ωB97M(2)//PBE0-D3(BJ) run on gas-phase reaction Rh(MeCp)(CO)2 + H2 → RhH(CO)2 + MeCpH (remark: not checked against measurements) finished: ΔH(298 K) of reaction = 207.9 kJ mol⁻¹
PBE0-D3(BJ) run on gas-phase reaction Hf(iPr)4 → HfH(iPr)3 + propene (remark: not checked against measurements) finished: ΔH(298 K) of reaction = 118.9 kJ mol⁻¹, entropy of reaction at 298 K and 1 bar = 173 J/(mol K)
ωB97M-V//ωB97X-D3(BJ) run on gas-phase reaction between MoO₂Cl₂ and SiH₂ yielding the insertion product MoO₂(SiH₂Cl)Cl (remark: this method missed its lab check on transition metals' reaction enthalpies; a species has a lower, rearranged form) finished: molar reaction enthalpy Δ_rH at T = 298 K = -201.5 kJ mol⁻¹, reaction free energy ΔG at 100 °C and 1 bar = -148.7 kJ mol⁻¹, reaction free energy ΔG at 200 °C and 1 bar = -133.7 kJ mol⁻¹, reaction free energy ΔG at 300 °C and 1 bar = -118.6 kJ mol⁻¹, reaction free energy ΔG at 400 °C and 1 bar = -103.5 kJ mol⁻¹
PBE0-D3(BJ) run on the gas-phase reaction Ge(OMe)4 + H2O → Ge(OH)(OMe)3 + MeOH (remark: not checked against measurements) finished: ΔH(298 K) of reaction = 0.6 kJ mol⁻¹, entropy of reaction at 298 K and 1 bar = 28 J/(mol K)
r2SCAN-D4//ωB97X-D3(BJ) run on the gas-phase silylation SnCl4 + Si2H6 → Sn(SiH3)Cl3 + SiH3Cl (remark: not checked against measurements) finished: molar reaction enthalpy Δ_rH at T = 298 K = -54.4 kJ mol⁻¹
CCSD(T)//PBE0-D3(BJ) run on the gas-phase reaction SiH3CH3 → CH4 + SiH2 (remark: not checked against measurements) finished: enthalpy change for the reaction at 298 K = 218.9 kJ mol⁻¹
PBE0-D3(BJ)//ωB97X-D3(BJ) run on gas-phase oxidative addition of CH₃CH₂I to RhCl(CO) to form Rh(C₂H₅)ClI(CO) (remark: the same calculation in ωB97M-V missed its lab check on transition metals' reaction enthalpies) finished: molar reaction enthalpy Δ_rH at T = 298 K = -163.2 kJ mol⁻¹
optB88-vdW//PBE0-D3(BJ) run on gas-phase reaction Al(CH3CH(CH2)CH3)Cl2 → Al(CH3CHCH2)Cl2 + CH3 (remark: not checked against measurements) finished: enthalpy change for the reaction at 298 K = 308.1 kJ mol⁻¹
rev-vdW-DF2//PBE0-D3(BJ) run on gas-phase reaction SiH2Br2 → SiH2Br + Br (remark: not checked against measurements) finished: enthalpy change for the reaction at 298 K = 370.2 kJ mol⁻¹
CCSD(T)//ωB97X-D3(BJ) run on gas-phase oxidative addition of H₂ to RhH(CO)₃ to form RhH₃(CO)₃ (remark: the same calculation in ωB97M-V missed its lab check on transition metals' reaction enthalpies) finished: molar reaction enthalpy Δ_rH at T = 298 K = -20.0 kJ mol⁻¹
ωB97M-V//PBE0-D3(BJ) run on gas-phase reaction AsH2(nPr) → AsH + C3H8 (remark: not checked against measurements) finished: ΔH(298 K) of reaction = 120.8 kJ mol⁻¹, reaction Gibbs free energy at 298 K and 1 bar = 78 kJ mol⁻¹, reaction Gibbs free energy at 500 K and 1 bar = 49 kJ mol⁻¹, reaction Gibbs free energy at 700 K and 1 bar = 20 kJ mol⁻¹
r2SCAN-D4//PBE0-D3(BJ) run on gas-phase reaction AsH2(NHMe) → AsH3 + HN=CH2 (remark: not checked against measurements) finished: ΔH(298 K) of reaction = 76.9 kJ mol⁻¹
ωB97M-V//ωB97X-D3(BJ) run on the gas-phase reaction Al(CH3)3 + Si(OCH3)(OSiH3)3 → Al(CH3O)(CH3)2 + Si(CH3)(OSiH3)3, second reactant: a molecular model of a methoxy group; surface modeled: silica (remark: not checked against measurements) finished: molar reaction enthalpy Δ_rH at T = 298 K = -35.1 kJ mol⁻¹, reaction free energy ΔG at 100 °C and 1 bar = -30.5 kJ mol⁻¹, reaction free energy ΔG at 200 °C and 1 bar = -30.3 kJ mol⁻¹, reaction free energy ΔG at 300 °C and 1 bar = -30.2 kJ mol⁻¹, reaction free energy ΔG at 400 °C and 1 bar = -30.3 kJ mol⁻¹
PW6B95-D3(BJ)//ωB97X-D3(BJ) run on gas-phase reaction Al(CH3CH(CH3)O)(CH3)2 + Si(OH)(CH3)(OSiH3)2 → Al(OSi(CH3)(OSiH3)2)(CH3)2 + CH3CH(CH3)OH, second reactant: a molecular model of a silanol beside a methyl; surface modeled: a low-k organosilicate (remark: not checked against measurements; the pair has a much lower bound form, so the molecule may stay on the site instead; the new group bends back onto the metal, which a surface may not allow) finished: molar reaction enthalpy Δ_rH at T = 298 K = -39.2 kJ mol⁻¹
PW6B95-D3(BJ)//ωB97X-D3(BJ) run on gas-phase ligand exchange Mo(N(CH3)2)4 + BH3 → MoH(N(CH3)2)3 + BH2N(CH3)2 (remark: not checked against measurements) finished: molar reaction enthalpy Δ_rH at T = 298 K = -86.9 kJ mol⁻¹
ωB97M-V//PBE0-D3(BJ) run on gas-phase reaction TiCp(NMe2)3 + H2O → Ti(NMe2)3(OH) + CpH (remark: not checked against measurements) finished: ΔH(298 K) of reaction = 1.1 kJ mol⁻¹, reaction Gibbs free energy at 298 K and 1 bar = -17 kJ mol⁻¹, reaction Gibbs free energy at 500 K and 1 bar = -28 kJ mol⁻¹, reaction Gibbs free energy at 700 K and 1 bar = -39 kJ mol⁻¹